Within PBEsol ΔSCF on r2SCAN+rVV10 geometries, a Mo atom (in C5MoO5; bonded to 3 C and 2 O, and to 3 Ir of the surface) of reacted Mo(CO)6 (split into C5MoO5 (on Ir and O) and CO (on Ir)) on (2×2) phase of fcc-site O on Ir(111) at 1/4 ML coverage (coverage 0.98 per nm²) (remark: its lab check passed, but had no case like this; its calibration, in a metal, may not carry over; other products may be lower; less sure for a transition metal in a compound) is found to have a core-level Mo 3d5/2 binding energy (from the Fermi level, calibrated to one measured line) of 228.21 eV. An In atom (bonded to 5 O; 2.59 Å from the defect) at interstitial H (charge +1; as a hydroxyl; nearest metals In at 2.6 Å, In at 2.6 Å, In at 2.7 Å, In at 3.2 Å and In at 3.5 Å) in In-Ga-Zn oxide (amorphous, 4:1:1 metal atomic ratio) was studied in r2SCAN meta-GGA (remark: such values missed their lab check, which had only other elements; a learned potential made the glass; the structure isn't a minimum in HSE06), where its quadrupole coupling C_Q of ¹¹⁵In equals 264 MHz and its field-gradient asymmetry η equals 0.76. Within rev-vdW-DF2//r2SCAN+rVV10, gaseous In(NMe2)3 (remark: only r2SCAN+rVV10 has a lab check's verdict) is found to have a dimerisation energy (per dimer, negative if bound) of -1.82 eV. Within DFT (PBEsol), the band of the symmetric Si-O stretch of O bonded to C and Si (mixed with the skeletal bend at Si bonded to C and three O; one mode per cell) at the reacting site after the step O-H* + Si(nPr)(OMe)3 → O-Si(nPr)(OMe)2* + MeOH on (101) surface of α-cristobalite SiO2 with 4.9 Q³ silanols/nm² (1.6 nm² cell) (remark: not checked against measurements; the product may have lower forms; rough, from few k-points) is found to have an infrared intensity (per cell, summed over both in-plane directions) of 130 km/mol. Within LAK + a wind-force scattering model, the jump of one solute Ga atom into a neighboring Rh vacancy in Rh (space group Fm-3m) (2.69 Å jump with fractional vector 0, 0.5, 0.5) (remark: the same calculation in r2SCAN missed its lab check; its sign is often wrong in transition metals) is found to have an electron-wind coefficient K, the wind's effective charge times the resistivity (negative if pushed along the electron flow) (current along the jump) of 44 μΩ cm. the cleavage of the Hf–O bond by aqueous OH⁻ in the Hf(OH)3-OHf(OH)3 cluster model of HfO2 (1 further explicit water, etchant at 1 mol/L, hydrolysis) was studied in r2SCAN-D4/SMD//B3LYP-D4 (remark: this method missed its lab check; the metal has fewer neighbors than in many solids, so may react far more easily than its film; the metal may hold too few waters; with so few waters the separated reactants lie too high, so the etchant seems too reactive; ωB97M-V's barriers on metals are below measured ones; forms with a further bridge, which can be much lower, were left out), where its Gibbs energy barrier at 25 °C (largest rise from the reactants or any minimum reached first) equals 51.5 kJ/mol and its log10 of the Eyring rate per bond in s⁻¹ (25 °C, 1 mol/L of etchant) equals 3.8. Within rev-vdW-DF2, the reaction C6H6* → cyclo[CCHCHCHCHCH]* + H* on Al-terminated γ-TiAl(110) is found to have a C-H distance in the transition state (breaking bond) of 1.45 Å, a magnitude of the transition state's imaginary frequency (rigid slab) of 1132 cm-1, a net Bader charge on the adsorbate in the transition state of -0.79 e and a zero-point correction to the forward barrier of -0.21 eV. Within DD-RSH-CAM, a tellurium-for-sulfur substitution in rhombohedral MoS2 (on the 3a site with 3 Mo neighbours at a mean 2.40 Å) is found to have an only stable charge of 0.00 e. monoclinic (P21/c) ZrO2 with Ga on 6.25% of the cation sites and Nb on 6.25% of the cation sites (stress-free, one quasi-random Zr28Ga2Nb2O64 cell) was studied in r2SCAN+rVV10 (remark: not checked against measurements), where its energy relative to the polar Pca21 phase equals -29.9 meV per formula unit. A Ga atom (bonded to 5 O; 3.91 Å from the defect) at an O vacancy (charge 0; the missing O was bonded to 1 In, 1 Ga and 1 Zn; nearest metals Ga at 1.4 Å, Zn at 2.0 Å, In at 2.0 Å, In at 3.3 Å and Zn at 3.4 Å) in In-Ga-Zn oxide (amorphous, 2:3:1 metal atomic ratio) was studied in r2SCAN meta-GGA (remark: such values missed their lab check; a learned potential made the glass), where its quadrupole coupling C_Q of ⁷¹Ga equals -9.0 MHz and its field-gradient asymmetry η equals 0.30. the H interstitial at the SiO2/Si0.75Ge0.25(001) interface (Si0.75Ge0.25 strained to Si) (6.8 Å into the Si0.75Ge0.25 from interface 2, bonded to 1 Ge + 1 Si at charge +1, bonded to 1 Si at charge -1) was studied in r2SCAN meta-GGA (remark: one site in one model; a metastable level in HSE06; the same calculation in HSE06 missed its lab check), where its transition level above valence band of Si0.75Ge0.25 (+1/0) equals 0.47 eV. a vacuum-separated HfO2 (001) slab containing 6 cation planes and constructed from the non-centrosymmetric orthorhombic structure (space group Pca2_1) (polar axis c, 1×2 cell, with 2 × (OH⁻ added on the positive face and H⁺ added on the negative face), doped with 1 Zr for Hf per 52 Å² cell, dopants in the outermost cation layer at the polarization's negative face) was studied in r2SCAN+rVV10 (remark: not checked against measurements; sensitive to the arrangement of H), where its change on doping in the vacuum-level step (polarization's positive face minus polarization's negative face) equals 0.02 eV. The reaction MoOF4 → MoOF3* + F* at a full inhibitor layer of acetylacetone (enol) (bound by Hacac → C5H7O2* + ½ H2; 2.7 per nm²) on bare W(110) surface (1.48 nm² cell, gas at 10 Pa) was studied in transition-state theory on optB88-vdW//r2SCAN+rVV10 (remark: not checked against measurements; other bonds change too; the adsorbed precursor is ionized, so this holds only at about one per cell; with estimated vibrations), where its log10 of the rate constant of the reaction from the adsorbed state in s⁻¹ (400 °C) equals 8.2 and its log10 of the forward rate per site in s⁻¹, ignoring the reverse reaction (400 °C) equals 3.7. Al:Hf0.5Zr0.5O2 in the antipolar Pbca phase, 6.25 cation% Al, with compensating V_O on 1.56% of O sites (clamped to the polar phase's (111) plane at +2% biaxial strain, in its own lowest orientation, one quasi-random Hf15Zr15Al2O63 cell) was studied in r2SCAN meta-GGA (remark: not checked against measurements), where its energy relative to the polar Pca21 film equals 14.8 meV per formula unit. the reactant complex of the gas-phase ligand exchange MoH2Cp2 + Al(CH3)2Cl → MoHCp2Cl + AlH(CH3)2 (singlet) was studied in ωB97X-D3(BJ), where its Al-H distance (bond that the reaction forms) equals 1.98 Å and its Al-H Mayer bond order (bond that the reaction forms) equals 0.19. dissociative electron capture by gaseous SiFBr2 to give SiFBr + Br⁻ was studied in ωB97M-V//ωB97X-D3(BJ) (remark: not checked against measurements), where its thermochemical threshold energy at 0 K equals -1.37 eV. Within r2SCAN meta-GGA, a tantalum-for-indium substitution in bixbyite In2O3 (space group Ia-3) (charge +2, on the In site with 6 O at 2.13 to 2.23 Å) (remark: such values missed their lab check, which had only other elements) is found to have an initial-state In 3d binding-energy shift from the perfect crystal (mean over 4 atoms 3.4 Å from the defect's centre, the lower in value of 2 sorts there) of 0.78 eV, an initial-state In 3d binding-energy shift from the perfect crystal (mean over 2 atoms 3.4 Å from the defect's centre, the higher in value of 2 sorts there) of 0.86 eV and an initial-state In 3d binding-energy shift from the perfect crystal (one atom 3.9 Å from the defect's centre) of 0.67 eV. Within RPBE//rev-vdW-DF2, the elementary step *SiH2CH3 → *SiHCH3 + *H over Sc/Si-terminated ScSi(010) (lattice parameters ordered c < a < b) (remark: not checked against measurements; the program warned about an electronic state) is found to have a reaction energy (each species adsorbed separately) of 0.11 eV. Within r2SCAN meta-GGA, a Zn atom (bonded to 3 O and 1 H; to 3 O without the defect; 1.71 Å from the defect) at an O vacancy holding two H (charge 0; as two H on metals; the missing O was bonded to 1 Ga and 2 Zn; nearest metals Zn at 1.7 Å, Ga at 2.2 Å, Zn at 2.6 Å, Zn at 3.3 Å and Ga at 3.7 Å) in amorphous InGaZnO4 with a low mass density of 5.53 g cm⁻³ (remark: such values missed their lab check; a learned potential made the glass; includes a lasting rearrangement of the glass) is found to have a quadrupole coupling C_Q of ⁶⁷Zn of -10.5 MHz and a field-gradient asymmetry η of 0.52. Within ωB97M-V//ωB97X-D3(BJ), CHFI → CHF + I (gas phase) (remark: not checked against measurements) is found to have a bond dissociation energy at 0 K of 1.98 eV. hexagonal wurtzite AlN containing scandium on 33.3% of cation sites, arranged as whole columns along [0001] (stress-free, Al32Sc16N48 cell, single domain) was studied in r2SCAN+rVV10, where its piezoelectric constant e33 equals 2.41 C/m², its piezoelectric constant e31 equals -0.75 C/m², its piezoelectric constant e15 equals -0.26 C/m² and its piezoelectric constant e31,f of a clamped film equals -2.15 C/m². Within DFT-LDA, Li and Hf co-doped wurtzite AlN (2.08% and 4.17% of cation sites, respectively) (stress-free, one quasi-random Al45Hf2LiN48 cell) (remark: not checked against measurements) is found to have a lattice constant a of 3.113 Å and a lattice constant c of 4.949 Å. Within LAK + Landauer transport, Si substituting for Ni at the Σ9 (221)[1-10] symmetric tilt grain boundary in CsCl-type NiAl (1.35 solute atoms per nm²) (remark: the same calculation in r2SCAN missed its lab check on pure metals' clean boundaries; a lower structure may exist; may not be converged) is found to have a specific resistance added to the clean boundary's of -0.090 fΩ m², a specific resistance of 1.09 fΩ m², a mean electron reflection probability of 53.6 % and a Landauer conductance per area of 0.4911 ×10¹⁵ S/m². Within ωB97M-V//PBE0-D3(BJ), the gas-phase reaction VBr → V + Br (remark: a ground state's spin is unsure) is found to have a bond dissociation enthalpy at 298 K of 350.8 kJ/mol, a Gibbs energy of reaction at 298 K and 1 bar of 324 kJ/mol, a Gibbs energy of reaction at 500 K and 1 bar of 305 kJ/mol and a Gibbs energy of reaction at 700 K and 1 bar of 285 kJ/mol. Within RPBE//rev-vdW-DF2, CH2C(C)CH2/β-Mo2N(001) (mixed Mo/N termination) (remark: the same calculation in rev-vdW-DF2 missed its lab check) is found to have a formation energy (against CH4(g) and H2(g)) of 4.12 eV. The reaction RuO4 → RuO3* + O* at a full inhibitor layer of 1,2,4-triazole (bound by triazole → C2H2N3* + ½ H2; 5.6 per nm²) on bare TiN(100) (1.78 nm² cell, gas at 10 Pa) was studied in transition-state theory on rev-vdW-DF2//r2SCAN+rVV10 (remark: not checked against measurements; from a constrained structure, not a true saddle; the top may be a constrained point on the way into the layer; with estimated vibrations), where its Arrhenius activation energy of the reaction from the adsorbed state (250 °C) equals 1.69 eV, its log10 of the rate constant of the reaction from the adsorbed state in s⁻¹ (250 °C) equals -4.2, its log10 of the reverse rate constant in s⁻¹ (250 °C) equals -6.3 and its log10 of the reaction probability per collision (250 °C) equals -16.9. the aqueous cleavage of the Si-Si bond of Si(OSiH3)(SiH3)(OH)-SiH3 (a cluster model of silicon with oxygen) by HF (3 further explicit waters, etchant at 1 mol/L, associative path) was studied in ωB97M-V/C-PCM//B3LYP-D4 (remark: this method missed its lab check; the change with temperature is unreliable), where its log10 of the Eyring rate per bond in s⁻¹ (80 °C, 1 mol/L of etchant) equals -1.1. A Si atom (bonded to 3 O at 1.60 to 1.63 Å and 1 Se at 2.22 Å; bonded to the added Se; 2.2 Å into the amorphous SiO2 from the interface) at an N dangling bond (backed by two Si) with Se in place of the N (charge 0; 2.1 Å into the amorphous SiO2 from the interface) in a stack of SiO2/Si(001) system with nitrogen incorporation was studied in r2SCAN ΔSCF on HSE06 geometries (remark: atoms' shifts narrowly missed their lab check; one small model of the interface; the frozen core made Si's shifts 12% too large in test molecules), where its core-level Si 2p binding-energy shift (relative to the same atom without the defect) equals -0.06 eV. Within ωB97M-V//ωB97X-D3(BJ), an intermediate of the gas-phase ligand exchange Ir(acac)(CO)2 + SiH2I2 → IrI(CO)2 + SiH2IOC(CH3)(CHC(CH3)(O)) (singlet, with both the old and the new bonds; acac: acetylacetonate) (remark: not checked against measurements) is found to have an enthalpy at 298 K relative to the separated reactants of 60.3 kJ/mol. The band of the wag of SbH2 bonded to Si (one mode per cell) at the reacting site after the step SbH3(g) → SbH2* + H* (at the two atoms of one dimer (bare Si and bare Si)) on clean Si(001)-2×1 (2.4 nm² cell) was studied in rev-vdW-DF2 (remark: the product may have lower forms), where its harmonic wavenumber equals 492 cm-1. The added Al atom (originally bonded to 5 F) carrying 1 H (the surface has 1 F fewer) on α-AlF3(01-12) with one added AlF3 unit (1.92 nm² cell) was studied in r2SCAN+rVV10, where its Bader charge of the Al atom equals 2.54 e, its outward displacement of the Al atom equals 0.06 Å, its length of the Al atom's shortest bond to the surface equals 1.85 Å and its number of the Al atom's remaining bonds to the surface equals 4. Within scalar-relativistic r2SCAN, an isolated neutral Na–Y atom pair (lowest electronic state found, the interaction energy over the bare nuclei's repulsion) (remark: not checked against measurements) is found to have a screening function (3 Å apart) of -0.000102.